First-principles data

[r2SCAN meta-GGA] Ba5Pt2Sn (space group No. 140): bulk modulus under hydrostatic loading = 28.0 GPa
[r2SCAN meta-GGA] Pd3S (space group No. 63): single-crystal elastic constant C11 = 242 GPa, single-crystal elastic constant C12 = 142 GPa, single-crystal elastic constant C13 = 104 GPa, single-crystal elastic constant C22 = 257 GPa, single-crystal elastic constant C23 = 102 GPa, single-crystal elastic constant C33 = 107 GPa